Computed values

compound  symmetry  theory  result
monoclinic SnNiP  P2$_{1}$/c  r2SCAN meta-GGA  interband contribution to ε$_{2}$ at 0.5 eV 20; interband contribution to ε$_{2}$ at 0.75 eV 28; interband contribution to ε$_{2}$ at 1 eV 29; interband contribution to ε$_{2}$ at 1.25 eV 29; interband contribution to ε$_{2}$ at 1.5 eV 36; interband contribution to ε$_{2}$ at 2 eV 33
monoclinic CuRuY$_{4}$  C2/c  r2SCAN meta-GGA  4d-projected electron count per Y site in the occupied bands 2.0; centre of gravity of the occupied Y 4d states with respect to the Fermi energy -1.62 eV; 4d-projected electron count per Ru site in the occupied bands 7.5; centre of gravity of the occupied Ru 4d states with respect to the Fermi energy -2.25 eV; 3d-projected electron count per Cu site in the occupied bands 9.7; centre of gravity of the occupied Cu 3d states with respect to the Fermi energy -3.14 eV
tetragonal Ga$_{3}$PdRu$_{2}$  P4/mmm  r2SCAN meta-GGA  ruthenium 4d density of states at the Fermi energy per eV per ruthenium atom 0.67; palladium 4d density of states at the Fermi energy per eV per palladium atom 0.17; gallium 4s density of states at the Fermi energy per eV per gallium atom 0.040; gallium 4p density of states at the Fermi energy per eV per gallium atom 0.12
tetragonal Ga$_{2}$MgSr$_{3}$  P4/mmm  r2SCAN meta-GGA  C11 44.6 GPa; C12 19.7 GPa; C13 21.3 GPa; C33 38.6 GPa; C44 29.1 GPa; C66 25.0 GPa